1. CdIn [Pm-3m]: LAK (remark: doubtful: it includes the strain energy of another functional's geometry) energy per atom referenced to the Cmmm structure 37.91 meV/atom
2. TiMo2 [#164]: MACE-MPA-0 (machine-learned potential) wavenumber of the lowest-lying optical phonon at the Brillouin zone centre (negative if imaginary) 190.4 cm⁻¹